DFT results

When cubic PdSi2 (space group No. 225) is calculated with PET-OMAD-S (machine-learned potential), the enthalpy of formation is -0.29 eV/atom.

When FePt2In (space group P4/mmm) is calculated with SOGGA (remark: not the ground state), the enthalpy of formation is -0.25 eV/atom.